Computed values

r2SCAN+rVV10 predicts that the band of the wag of SiH2 bonded to C and Cl (one mode per cell) at the reacting site after the step SiH2Cl2(g) → SiH2Cl* + Cl* (at the two atoms of one dimer (bare Si and bare C)) on Si(001)-(2×1):H surface (termination intact outside the sites involved) (2.4 nm² surface cell) (remark: the product may have lower forms) has a harmonic normal-mode frequency of 892 cm⁻¹ and a vibrational wavenumber in the harmonic approximation with hydrogen exchanged for deuterium of 672 cm⁻¹.